| crystal | symmetry | case | theory | C–W bond length at the defect [Å] | net μ_spin [μ_B] |
|---|---|---|---|---|---|
| ordered Hf₀.₅Zr₀.₅O₂ | Pc, #7 | W-C pair (W_Hf–C_O), polar orthorhombic phase, alternating Hf and Zr (001) planes, 0 charge state, 3-fold coordinated O site, C1 symmetry | r2SCAN | 1.781 | 0 |